Calculated properties

Compound, Symmetry, Theory, Remark, Energy of mixing from SnS and SnSe in the Pnma structure [meV/atom]
S₃Se₅Sn₈, #8, HSE06 hybrid DFT, doubtful: it includes the strain energy of another functional's geometry, 3.013